According to DFT (PBEsol), Sr<sub>3</sub>HfTi<sub>2</sub>O<sub>9</sub> [P4/mmm, #123] (under an applied pressure of 5 GPa) has a relative volume change of -2.588 %.
At the DFT (PBEsol) level, ScInGa<sub>2</sub>O<sub>6</sub> [R3, #146] (under an applied pressure of 6 GPa) shows a relative volume change of -3.115 %.
According to DFT (PBE), HfZrGe2O8 [I-4] (at 2.5 GPa) has a relative volume change of -1.161 %.
At the DFT (PBEsol) level, BaPbZr<sub>2</sub>O<sub>6</sub> [P4/mmm, #123] (under an applied pressure of 9 GPa) shows a relative volume change of -4.748 %.
According to DFT (PBEsol), TaPbSe2 [P-6m2] (at 1 GPa) has a relative volume change of -1.408 %.
According to DFT (PBE), LaAgV2O6 [No. 123] (at a pressure of 4 GPa) has a relative volume change of -1.991 %.
At the DFT-LDA level, TiSi<sub>5</sub>N<sub>8</sub> [I-4, #82] (under an applied pressure of 9 GPa) shows a relative volume change of -3.401 %.
At the r2SCAN meta-GGA level, BaSrPt<sub>2</sub>O<sub>6</sub> [P-6m2, #187] (under an applied pressure of 2.5 GPa) shows a relative volume change of -2.663 %.
According to DFT (PBEsol), W<sub>2</sub>Mo<sub>3</sub> [R-3m, #166] (under an applied pressure of 5 GPa) has a relative volume change of -1.748 %.
According to DFT (PBE), TaO<sub>2</sub>F [P4<sub>2</sub>/mmc, #131] (under an applied pressure of 6 GPa) has a relative volume change of -3.031 %.
At the DFT (PBEsol) level, LiZn [R-3m, #166] (under an applied pressure of 3 GPa) shows a relative volume change of -5.814 %.
At the DFT (PBEsol) level, ScGa<sub>2</sub>AlN<sub>4</sub> [P-42m, #111] (under an applied pressure of 8 GPa) shows a relative volume change of -4.069 %.
At the PBE+D3(BJ) level, In<sub>3</sub>GaSe<sub>2</sub>S<sub>2</sub> [P3m1, #156] (under an applied pressure of 6 GPa) shows a relative volume change of -12.45 %.
According to rev-vdW-DF2, PdWS<sub>3</sub>Se [P3m1, #156] (under an applied pressure of 3 GPa) has a relative volume change of -5.561 %.
According to DFT (PBEsol), MoReS6 [P4/m] (at 4 GPa) has a relative volume change of -2.939 %.
At the DFT (PBEsol) level, WMoO<sub>6</sub> [I4/mmm, #139] (under an applied pressure of 2.5 GPa) shows a relative volume change of -1.071 %.
According to DFT (PBEsol), TaSbO<sub>5</sub> [I4mm, #107] (under an applied pressure of 3 GPa) has a relative volume change of -2.354 %.
According to r2SCAN meta-GGA, Ba<sub>2</sub>SnPbO<sub>6</sub> [P4/mmm, #123] (under an applied pressure of 4 GPa) has a relative volume change of -2.726 %.
According to DFT (PBE), BaSrZr<sub>2</sub>O<sub>6</sub> [P4/mmm, #123] (under an applied pressure of 6 GPa) has a relative volume change of -3.603 %.
At the rVV10 level, GeBi4Te7 [P-3m1] (at 4 GPa) shows a relative volume change of -8.303 %.
According to r2SCAN+D3(BJ), Cu<sub>2</sub>ZnSnO<sub>4</sub> [P4mm, #99] (under an applied pressure of 3 GPa) has a relative volume change of -8.100 %.
According to DFT (PBEsol), Sn<sub>6</sub>O [P-31m, #162] (under an applied pressure of 2 GPa) has a relative volume change of -3.038 %.
According to r2SCAN+rVV10, GeBi<sub>2</sub>Ga<sub>2</sub>Te<sub>7</sub> [P3m1, #156] (under an applied pressure of 6 GPa) has a relative volume change of -11.85 %.
At the DFT (PBEsol) level, Y<sub>8</sub>O<sub>8</sub>STe<sub>3</sub> [P4/mmm, #123] (under an applied pressure of 2 GPa) shows a relative volume change of -2.176 %.
At the DFT (PBE) level, LiCl [P63mc] (at 4 GPa) shows a relative volume change of -11.74 %.
At the PBE+D3(BJ) level, GaAlB<sub>2</sub>N<sub>4</sub> [P-6m2, #187] (under an applied pressure of 1 GPa) shows a relative volume change of -3.206 %.
According to rev-vdW-DF2, Sn<sub>3</sub>ZnO<sub>4</sub> [R3m, #160] (under an applied pressure of 2 GPa) has a relative volume change of -3.339 %.
At the DFT (PBEsol) level, NbZr<sub>3</sub>O<sub>8</sub> [P-4m2, #115] (under an applied pressure of 4.5 GPa) shows a relative volume change of -2.175 %.
At the r2SCAN meta-GGA level, T2-Mo<sub>5</sub>B<sub>2</sub>Si (under an applied pressure of 7.5 GPa) shows a relative volume change of -2.481 %.
At the DFT (PBE) level, PbTiO<sub>2</sub>S [P4mm, #99] (under an applied pressure of 5 GPa) shows a relative volume change of -5.424 %.
According to DFT (PBE), Ti<sub>8</sub>C<sub>5</sub> [R-3m, #166] (under an applied pressure of 16 GPa) has a relative volume change of -7.727 %.
According to DFT (PBE), Cs<sub>4</sub>TiGeCl<sub>12</sub> [R-3m, #166] (under an applied pressure of 2 GPa) has a relative volume change of -13.78 %.